First-principles data

NaInSe2 [R-3m], (10-14) surface by r2SCAN+rVV10 → ionization energy 5.4 eV